Computed values

Within PET-MAD-S 1.6+D3(BJ) (machine-learned potential), beta-YPS in C2/m ((001)-plane biaxial strain: +3%) is found to have an energy difference ΔE with respect to the unstrained lattice of 14.64 meV atom⁻¹ and a mean biaxial stress (tension positive) of 5.931 GPa.
K3RbSeTe4 in Imm2 ((001)-plane biaxial strain: -1%) was studied in DFT (PBE), where its cell volume per atom equals 42.8 A^3/atom.
Within HSE06@PBE, SrH4O3 in Pmc21 ((100)-plane biaxial strain: +1.6%, cell clamped out of plane) is found to have a computed smallest valence-to-conduction band gap at the same k-point of 6.205 eV.
HfTi3O8 in C2/m (+0.8% uniaxial strain along [001]) was studied in DFT (PBE) (remark: doubtful), where its average electron effective mass equals 0.97 m₀.